Calculated properties

r2SCAN meta-GGA predicts that Pd<sub>2</sub>Ga [Pnma] has a volumetric mass density of 10.70 g cm⁻³, an E<sub>hull</sub> (compound itself excluded from the hull) of -35 meV atom⁻¹, a cohesive energy of 4.32 eV/atom and a D(E<sub>F</sub>) of 0.40 per eV per atom.